Calculated properties

Crystal & Space group & Functional & Remark & Alloy formation enthalpy from the P4/nmm parent compounds AcOBr and AcOCl [meV atom⁻¹] \\
\hline
Ac2O2BrCl & P4mm & HSE06 hybrid DFT & doubtful: it includes the strain energy of another functional's geometry & 4.782 \\